First-principles data

Calculations on C6H10S2 in P21/c, no. 14 with r2SCAN+rVV10 yield a d_NN(C–H) of 1.08 Å and a d_NN(C–S) of 1.85 Å.
With DFT (r2SCAN), we obtain for AgTaF6 in R-3, no. 148 an electron effective mass of 4.20 mₑ.
Calculations on Pd5Pt in Cmmm, no. 65 with DFT (r2SCAN) yield a (ρλ)_max (worst transport axis) of 6.38 ×10⁻¹⁶ Ω m² and a transport spin polarization P_t of -3 %.
Calculations on BaSn2O3 in C2/c, no. 15 with DFT (r2SCAN) yield a formation energy relative to the convex hull of 83 meV per atom, an energy of cohesion of 4.82 eV/atom, a density of 5.59 g/cc and an energy of formation including the spin-orbit interaction of -1.963 eV/atom.
Calculations on Na5CeO4 in C2/m with r2SCAN+U yield an abs. cross section per particle volume (small sphere in water, 400–700 nm) of 6.9 μm²/μm³ and an abs. cross section per particle volume (small sphere in water, 700–1350 nm) of 11 μm²/μm³.
With DFT (r2SCAN), we obtain for FePS in P2/m an abs. cross section per particle volume (small sphere in water, 400–700 nm) of 6.3 μm²/μm³ and an abs. cross section per particle volume (small sphere in water, 700–1350 nm) of 2.0 μm²/μm³.
Calculations on IrTeSe in P3m1, no. 156 with r2SCAN+rVV10 yield a Te-site V_zz of -8.02 ×10²¹ V/m², an EFG asymmetry parameter η at the Te site of 0.00, a Se-site V_zz of 3.50 ×10²¹ V/m² and an EFG asymmetry parameter η at the Se site of 0.00.
With DFT (r2SCAN), we obtain for cubic Na2S a mean atoms-in-molecules (AIM) charge on Na of 0.83 e and a mean atoms-in-molecules (AIM) charge on S of -1.66 e.
With r2SCAN shifted to the HSE06 gap, we obtain for Cs2CdSn in Cmcm, no. 63 a static refractive index n(0) of 3.14, an ε_∞ of 9.84, a refractive index at 589 nm of 3.67, a zero-frequency electronic birefringence Δn(0) of 0.624, a double refraction for 589 nm light of 1.476 and a photon energy hν at the 1 per micron onset of direct absorption of 1.01 eV.
Calculations on Ag6ZnAl5 in C2/m, no. 12 with DFT (r2SCAN) yield a plasma frequency of 6.43 eV, a square root of the mean-square Fermi velocity of 10.9 ×10⁵ m/s, a bulk resistivity × electron mean free path of 13.8 ×10⁻¹⁶ Ω m², a minimum plasma frequency of 6.12 eV, an ω_p,max of 7.00 eV and a resistivity × MFP along the best axis of 12.0 ×10⁻¹⁶ Ω m².
Calculations on Y8As3TeSe4 in R-3m, no. 166 with r2SCAN+rVV10 yield an electronic density of states at the Fermi level N(E_F) of 0.30 per eV per atom.
Calculations on Rb2Mo3As3 in P-6m2 with r2SCAN+rVV10 yield an average QTAIM atomic volume of Rb of 30.1 Å^3, an average QTAIM atomic volume of Mo of 15.4 Å^3 and an average QTAIM atomic volume of As of 33.8 Å^3.